Ge–Si bond scission in Ge(SiH3)(OH)2-SiH3, a molecular model of SiGe, via acidic hydrolysis with H3O⁺ in water (3 further explicit waters, etchant at 1 mol/L, direct path with no adduct) was studied in ωB97M-V/SMD//B3LYP-D4 (remark: this method missed its lab check; probably too high, as the hydronium must stay beside the bond; ωB97M-V's barriers for Ge and SiGe are far above those from measured etch rates), where its ΔG‡ at 25 °C (maximum rise in G from the reactants or any prior minimum) equals 193.7 kJ/mol, its log10 of the per-bond transition state theory rate in s⁻¹ at 25 °C in 1 M etchant equals -21.1 and its per-bond log_10(k_TST/L mol⁻¹ s⁻¹) at 25 °C in the dilute limit equals -21.1.
Within ωB97M-V/SMD//B3LYP-D4, the aqueous-phase oxidation of SiH2(OH)-Ge(SiH3)3 (a model cluster for SiGe) with H2O2 at the Si-Ge bond (3 further explicit waters, etchant at 1 mol/L, multistep oxidation) (remark: this method missed its lab check; ωB97M-V's barriers for Ge and SiGe are far above those from measured etch rates) is found to have a ΔG‡ at 25 °C (maximum rise in G from the reactants or any prior minimum) of 93.6 kJ/mol, a log10 of the per-bond transition state theory rate in s⁻¹ at 25 °C in 1 M etchant of -3.6 and a per-bond log_10(k_TST/L mol⁻¹ s⁻¹) at 25 °C in the dilute limit of -3.6.